Simulation summary

## Cu2HfTe2Se (C2/m)
hybrid DFT (HSE06) results
theoretical bandgap energy: 0.48 eV